Crystal; Functional; Stretched Rh-C bond length in the TS geometry (bond breaking) [Å]; abs(ν_imag) at the TS, rigid slab [cm-1]; Transition-state net Bader charge of the adsorbate [e]; ZPE difference between transition state and initial state [eV]
reaction RhCp(CO)* → Rh(CO)* + (Cp)* on Rh(100); rev-vdW-DF2; 2.79; 88; -0.50; -0.01